DFT results

## bare RuAl(110), Si atom (in C4H12N2Si; bonded to 2 N, and to 2 Ru and Al of the surface) of reacted SiH2(NMe2)2 (split into C4H12N2Si (on Al and Ru) and 2 × H (on Ru)), coverage 1.00 per nm²
r2SCAN on r2SCAN+rVV10 geometries results
remark: other products may be lower
initial-state Bader charge of Si (no core hole): 2.00 e
Q_Bader of Si (final state, incl. core-hole charge): 1.19 e
Bader electrons gained by the adsorbate upon core-hole creation (overestimates the charge transfer): 1.51